Compound & Space group & Functional & Remark & E_mix (ref. GeSiO4 and GeSnO4, both Cmmm) [meV/atom] \\
\hline
Ge2SnSiO8 & Immm & rev-vdW-DF2 & doubtful: it includes the strain energy of another functional's geometry & 37.63 \\